compound; symmetry; method; bulk modulus B0 [GPa]
Pt2PTe3; P-3m1, no. 164; MACE-MPA-0 (machine-learned potential); 24
Mg5Rh4In; P4/mmm, no. 123; GGA-PBEsol; 91
Pd4Cd5; I4/mmm; MACE-MPA-0 (machine-learned potential); 87
Cd4HgTe5; I-4m2, no. 119; MACE-MPA-0 (machine-learned potential); 34
Mg4CeNdSi4; I4/mmm, no. 139; SevenNet-0 (machine-learned potential); 79
K2SCl6; C2/m, no. 12; GGA-PBEsol; 16
LaLuO2Te; I4mm, no. 107; HSE06 hybrid DFT; 80
PdCu3Ag5; Imm2, no. 44; MACE-MPA-0 (machine-learned potential); 103
SrAu2AgZn2; P-3m1; SevenNet-l3i5 (machine-learned potential); 58
Zn2AlGa3Se8; R-3m; MACE-MPA-0+D3(BJ) (machine-learned potential); 78
NiAgCu2; R-3m, no. 166; GGA-PBEsol; 163
RuPt2Ni2Al5; P4mm, no. 99; PET-OMat-S (machine-learned potential); 174
MgLa2Y; P4mm; GGA-PBEsol; 33
Mg2Ge2PSbAs2; C2; HSE06 hybrid DFT; 59
Rb2ThPbS4; P2/m, no. 10; GGA-PBEsol; 40
TaTi2Cr3P3; Amm2; r2SCAN meta-GGA; 232
thallium antimony ditelluride; C2/m, no. 12; r2SCAN meta-GGA; 33
CsAg2BrCl2; Cmcm, no. 63; SevenNet-l3i5 (machine-learned potential); 8
SrPb3O4; Pm-3m, no. 221; GGA-PBEsol; 99
CuAgAu2Ga4O8; C2/m, no. 12; GGA-PBEsol; 166
TiTaNbMo6; P312, no. 149; SevenNet-0 (machine-learned potential); 227
WRuNiSi3; R3m; GGA-PBEsol; 197
Mg2Zn3S2O3; P1, no. 1; HSE06 hybrid DFT; 102
MgScPt; Pnma, no. 62; PET-MAD-S 1.6 (machine-learned potential); 85